Simulation summary

Compound	Space group	Functional	Average Bader charge of Mg [e]	Average Bader charge of Sc [e]	Average Bader charge of Se [e]
orthorhombic MgSc2Se3	Immm	r2SCAN	1.69	1.58	-1.62